At the ωB97M-V//ωB97X-D3(BJ) level, the gas-phase reaction e + SiCl3(NH3) → NH3⁺ + SiCl3 + 2e (remark: not checked against measurements) shows a 0 K thermochemical threshold energy of 10.46 eV.

According to r2SCAN-D4//ωB97X-D3(BJ), the electron-impact fragmentation of LuBr3 gas into the cation LuBr2⁺ and the atomic anion Br⁻ (remark: not checked against measurements) has a 0 K thermochemical threshold energy of 8.17 eV.

According to ωB97M-V//ωB97X-D3(BJ), Ru(O2CH)2⁻ formation through loss of neutral O2CH in DEA to gaseous Ru(O2CH)3 (remark: not checked against measurements; a ground state's spin is unsure) has a 0 K thermochemical threshold energy of 1.88 eV.

At the CCSD(T)//ωB97X-D3(BJ) level, the gas-phase dissociative electron attachment e⁻ + ZnH(NEt2) → ZnH + NEt2⁻ (remark: not checked against measurements) shows a 0 K thermochemical threshold energy of 2.61 eV.

According to r2SCAN-D4//ωB97X-D3(BJ), the HfCl2(NSi2H6) + Cl⁺ + 2e⁻ channel in the electron ionization of gas-phase HfCl3(NSi2H6) (remark: not checked against measurements) has a 0 K thermochemical threshold energy of 18.30 eV.

At the B2GP-PLYP-D3(BJ)//ωB97X-D3(BJ) level, the gas-phase electron-impact dissociative ionization e + GeCl3Br → GeCl2Br⁺ + Cl + 2e (remark: not checked against measurements) shows a 0 K thermochemical threshold energy of 12.03 eV.

According to ωB97M-V//ωB97X-D3(BJ), the gas-phase dipolar dissociation e⁻ + Fe(CO)(NO)2 → Fe(NO)2⁻ + CO⁺ + e⁻ (remark: not checked against measurements; spin-contaminated) has a 0 K thermochemical threshold energy of 14.07 eV.

According to r2SCAN-D4//ωB97X-D3(BJ), the electron-impact fragmentation of CFClBrI gas into the cation CFClI⁺ and the atomic anion Br⁻ (remark: not checked against measurements) has a 0 K thermochemical threshold energy of 6.94 eV.

According to B2GP-PLYP-D3(BJ)//ωB97X-D3(BJ), the gas-phase dissociative electron attachment e⁻ + GeMe2Br2 → GeMe2Br⁻ + Br (remark: not checked against measurements) has a 0 K thermochemical threshold energy of 1.58 eV.

According to r2SCAN-D4//ωB97X-D3(BJ), the gas-phase ion-pair formation e⁻ + MeN=CH2 → CH3NCH⁺ + H⁻ + e⁻ (parent molecule: N-methylmethanimine) (remark: not checked against measurements) has a 0 K thermochemical threshold energy of 9.72 eV.

At the r2SCAN-D4//ωB97X-D3(BJ) level, the gas-phase dissociative electron attachment e⁻ + AlMe2(dmae) → AlMe(dmae) + CH3⁻ (dmae: 2-dimethylaminoethoxo) (remark: not checked against measurements) shows a 0 K thermochemical threshold energy of 3.54 eV.

According to ωB97M-V//ωB97X-D3(BJ), the gas-phase dissociative ionization e⁻ + Zr(CH2SiMe3)Cl3 → Zr(CH2SiMe3)Cl2 + Cl⁺ + 2 e⁻ (remark: not checked against measurements) has a 0 K thermochemical threshold energy of 18.10 eV.

According to B2GP-PLYP-D3(BJ)//ωB97X-D3(BJ), the gas-phase dissociative ionization e⁻ + SnF4(thf) → SnF4 + THF⁺ + 2 e⁻ (thf: tetrahydrofuran) (remark: not checked against measurements) has a 0 K thermochemical threshold energy of 10.43 eV.

According to ωB97M-V//ωB97X-D3(BJ), the gas-phase dissociative electron attachment e⁻ + Ge(NMe2)4 → Ge(NMe2)3 + NMe2⁻ (remark: not checked against measurements) has a 0 K thermochemical threshold energy of 2.67 eV.

According to r2SCAN-D4//ωB97X-D3(BJ), the gas-phase dissociative ionization e⁻ + Se(OH)(OMe) → Se(OMe) + OH⁺ + 2 e⁻ (remark: not checked against measurements) has a 0 K thermochemical threshold energy of 15.77 eV.

At the ωB97M-V//ωB97X-D3(BJ) level, the gas-phase ion-pair formation e⁻ + Ta(NEt)I3 → TaI3⁻ + NEt⁺ (rearranged) + e⁻ (remark: not checked against measurements; the double hybrid and the other functionals disagree) shows a 0 K thermochemical threshold energy of 11.00 eV.